Q: What does HSE06 on r2SCAN+rVV10 geometries give for γ-InSe (R3m) doped with As on 6.25% of the Se sites (1.1×10²¹ cm⁻³) (layered bulk, q = 0 dopants in a periodic supercell, site adjacent to 3 In on the −z side of its layer, cell fixed at the host r2SCAN+rVV10 lattice, dopant site 3m, spin-orbit coupling not included) (remark: not checked against measurements)?
A: The computed band gap of the undoped host is 1.119 eV.

Q: What does HSE06 on r2SCAN geometries give for diamond-structure Si (Fd-3m) in which V replaces 1.56% of the atoms (N_V = 7.7×10²⁰ cm⁻³) (non-SOC calculation, ordered array of neutral impurities, host at its undoped r2SCAN lattice constants) (remark: not checked against measurements)?
A: The computed band gap of the undoped host is 1.142 eV.

Task: estimate the TASK on r2SCAN geometries result for F-43m GaSb with [Si_Ga] = 1.1×10²¹ cm⁻³ (6.25% of Ga sites) (periodic impurity array (q = 0), undoped r2SCAN+rVV10 latt. params., w/o SOC) (remark: not checked against measurements).
Answer: computed band gap of the undoped host 0.889 eV

Q: What does HSE06 on r2SCAN geometries give for hexagonal SiC (4H, P6₃mc) with 1.3×10²¹ Be atoms/cm³ occupying 2.78% of the C positions (charge-neutral periodic doping, quasicubic site bonded to 4 silicon atoms, cell fixed to the undoped r2SCAN lattice, dopant site symmetry 3m, no spin-orbit interaction) (remark: not checked against measurements)?
A: The computed band gap of the undoped host is 3.137 eV.

Q: What does r²SCAN give for InAlP2 (P-4m2) with Zn on 12.5% of the In sites (1.4×10²¹ cm⁻³) (ordered alloy, periodic array of neutral dopants, at the undoped r2SCAN lattice, no spin-orbit coupling) (remark: not checked against measurements)?
A: The computed band gap of the undoped host is 1.920 eV.

Task: estimate the TASK on r2SCAN+rVV10 geometries result for 2H-WSe2 (P63/mmc) with Zr on 4.17% of the W sites (6.7×10²⁰ cm⁻³) (bulk layered crystal, periodic array of neutral dopants, at the undoped r2SCAN+rVV10 lattice, no spin-orbit coupling) (remark: not checked against measurements).
Answer: computed band gap of the undoped host 1.395 eV